DFT results

rhombohedral Cu3AgO2 in R-3m, hydrogen interstitial defect, defect formation energy minimized over growth conditions | r²SCAN with HSE06 band edges | formation energy in the +1 charge state with the Fermi level at the valence band maximum 0.35 eV | formation energy in the 0 charge state with the Fermi level at the valence band maximum 1.74 eV | formation energy in the -1 charge state with the Fermi level at the valence band maximum 3.35 eV